First-principles data

| compound | space group | case | method | remark | result |
|---|---|---|---|---|---|
| NiCuSb2 | P-3m1 | -2% biaxial strain in the (11-20) plane | HSE06 hybrid DFT | - | electronic DOS in a window of about ±0.2 eV centered on the Fermi energy 0.271 states/eV per atom; mean magnitude of the group velocity on the Fermi surface 9.470 10⁵ m/s; ΔE vs. the undeformed cell 7.935 meV atom⁻¹; ⟨σ$_{∥}$⟩ (tension positive) -3.526 GPa |
| trigonal CsMgSbBr$_{6}$ | P312 | at 6 GPa | r2SCAN meta-GGA | without LO-TO splitting | ω$_{max}$(Γ) 293 cm-1 |